Crystal & Space group & Case & Method & Remark & ΔE_sub [eV] \\
\hline
hexagonal Ir6NbW & P-6m2 & Mn dopant on a W site (Mn_W), 1 in 6 & SevenNet-0 (machine-learned potential) & - & 0.41 \\
orthorhombic B3Si & Imma & Cl dopant on a B site (Cl_B) (site 2 of 4), 1 in 48 & DFT (r2SCAN) & - & 6.02 \\
tetragonal MoNb2Ni & P4/mmm & Ti dopant on a Nb site (Ti_Nb), 1 in 16 & DFT (r2SCAN) & doubtful: the result may have an error that comes from the set-up or the analysis & -0.65 \\
La5Ru3Al2 & I213 & Mn substituting for Ru, 1 in 12 & DFT (r2SCAN) & - & 1.41 \\
cubic Zn3Zr & Pm-3m & W dopant on a Zr site (W_Zr), 1 in 8 & DFT (r2SCAN) & - & 1.45 \\
Mg3Cd3Se5Te & P3m1 & I substituting for Se (site 5 of 5), 1 in 20 & DFT-PBEsol & - & 1.34 \\
BaCu2O4 & I41/a & Cl substituting for O, 1 in 16 & DFT (r2SCAN) & - & 0.91 \\
LaCo2BP & I4mm & Y substituting for La, 1 in 5 & DFT (LDA) & doubtful: it includes the strain energy of another functional's geometry & -0.14 \\